| crystal | symmetry | case | theory | energy difference ΔE with respect to the P63/m phase [meV per atom] |
|---|---|---|---|---|
| β-Si3N4 | P6_3/m | started as P63 | LAK | -0.01 |
| cubic Ge3N4 | I-43d | - | DFT-PBE | 61.46 |